diffusion of Pt within the plane of the Σ3 (111)/[1-10] symmetric tilt GB of FCC Cu by RPBE (remark: the same calculation in r2SCAN missed its lab check) → Pt_Cu–V_Cu pair migration barrier along [1-10] 1.00 eV, Pt_Cu–V_Cu pair migration barrier along [11-2] 1.00 eV